Computed values

compound	symmetry	case	method	remark	result
Al₄In₄As₃Sb₅	Cm	As_Al[0] (next to 4 Sb), calculated in a cell of 48 atoms	PBEsol	-	mean outward shift of the defect site's first shell of neighbours 0.102 Å; largest shift of a host atom 0.106 Å
PbBaSSe	R3m	v_Se[0], calculated in a cell of 28 atoms	PBE	-	mean outward shift of the defect site's first shell of neighbours -0.087 Å; largest shift of a host atom 0.374 Å
Sn₂CdMgO₆	Cm	v_Sn[0] (site 2 of 2), calculated in a cell of 30 atoms	PBE	-	mean outward shift of the defect site's first shell of neighbours 0.283 Å; largest shift of a host atom 0.440 Å
ordered Ga₀.₅Al₀.₅N	P4/mmm	v_Ga[0], biaxially strained by +0.8% in the (001) plane, cell of 32 atoms	PBEsol	-	mean outward shift of the defect site's first shell of neighbours 0.089 Å; largest shift of a host atom 0.101 Å
YTeF	R-3m	neutral Y vacancy (next to 6 Te), 24-atom cell	PBEsol	-	mean outward shift of the defect site's first shell of neighbours -0.133 Å; largest shift of a host atom 0.145 Å
Si5C2Ge3	C2	neutral Si vacancy (site 1 of 3), 30-atom cell	PBE	doubtful: the result may have an error that comes from the set-up or the analysis	mean outward shift of the defect site's first shell of neighbours 0.281 Å
rhombohedral Sb₂Se₃	R3̄m	v_Se[0] (6-fold site), calculated in a cell of 35 atoms	PBE+D3(BJ)	-	mean outward shift of the defect site's first shell of neighbours -0.135 Å; largest shift of a host atom 0.158 Å
CaF2-type NiSi₂	-	Ni_Si[0], calculated in a cell of 24 atoms	PBE	-	mean outward shift of the defect site's first shell of neighbours 0.099 Å; largest shift of a host atom 0.119 Å
WTa₂C₃	P2₁/m	v_W[0], calculated in a cell of 24 atoms	PBEsol	-	mean outward shift of the defect site's first shell of neighbours 0.007 Å; largest shift of a host atom 0.171 Å
pyrite PdSe₂	-	v_Pd[0], calculated in a cell of 24 atoms	PBEsol	-	mean outward shift of the defect site's first shell of neighbours -0.002 Å; largest shift of a host atom 0.075 Å
SnGe5Si2	P3m1	neutral Ge vacancy (next to 4 Si), 32-atom cell	r²SCAN	-	mean outward shift of the defect site's first shell of neighbours -0.615 Å; largest shift of a host atom 2.131 Å
cubic double perovskite OsCaBa₂O₆	-	v_Ba[0], calculated in a cell of 30 atoms	LDA	-	mean outward shift of the defect site's first shell of neighbours 0.072 Å; largest shift of a host atom 0.114 Å
AuPtBa₂As₂	P6̄m2	Au_Pt[0], calculated in a cell of 24 atoms	PBEsol	-	mean outward shift of the defect site's first shell of neighbours 0.081 Å; largest shift of a host atom 0.081 Å
ordered W₀.₅Mo₀.₅Al₅	P312	v_Al[0] (site 5 of 5), calculated in a cell of 36 atoms	PBEsol	-	mean outward shift of the defect site's first shell of neighbours -0.028 Å; largest shift of a host atom 0.144 Å
ordered InAs₀.₄Sb₀.₆	Cm	v_As[0] (site 1 of 2), calculated in a cell of 30 atoms	r²SCAN	-	mean outward shift of the defect site's first shell of neighbours -0.308 Å; largest shift of a host atom 0.964 Å
Pd₃Mg₂O₈	P6₃mc	v_O[0] (next to 3 Pd), calculated in a cell of 26 atoms	PBEsol	-	mean outward shift of the defect site's first shell of neighbours -0.054 Å; largest shift of a host atom 0.059 Å
ordered Ge₀.₂₅Si₀.₇₅	P3m1	v_Si[0] (site 6 of 12), calculated in a cell of 48 atoms	r²SCAN	-	mean outward shift of the defect site's first shell of neighbours -0.088 Å; largest shift of a host atom 0.337 Å
HfGe₅N₈	I4̄	v_N[0] (next to 3 Ge), calculated in a cell of 28 atoms	PBEsol	-	mean outward shift of the defect site's first shell of neighbours -0.053 Å; largest shift of a host atom 0.190 Å
InGa3Al2N6	P3m1	neutral N vacancy (site 1 of 6), 36-atom cell	PBE	-	mean outward shift of the defect site's first shell of neighbours -0.039 Å; largest shift of a host atom 0.070 Å
AlGaCu₂Se₄	I4̄	v_Se[0], calculated in a cell of 32 atoms	PBEsol	-	mean outward shift of the defect site's first shell of neighbours 0.077 Å; largest shift of a host atom 0.697 Å
ordered Ge₀.₂₅Si₀.₇₅O₂	Immm	v_O[0] (site 2 of 3), calculated in a cell of 36 atoms	PBE	-	mean outward shift of the defect site's first shell of neighbours -0.014 Å; largest shift of a host atom 0.110 Å
NiVSi	F4̄3m	Va_Ni[0], calculated in a cell of 24 atoms	PBE	-	mean outward shift of the defect site's first shell of neighbours -0.242 Å; largest shift of a host atom 0.616 Å
MoGeSi	I4mm	Mo_Si[0], calculated in a cell of 27 atoms	PBE	-	mean outward shift of the defect site's first shell of neighbours 0.009 Å; largest shift of a host atom 0.021 Å
ordered In₀.₅Ga₀.₅Sb	P1	Ga_Sb[0] (next to 3 Ga and 1 In), calculated in a cell of 36 atoms	r²SCAN	-	mean outward shift of the defect site's first shell of neighbours -0.189 Å; largest shift of a host atom 0.223 Å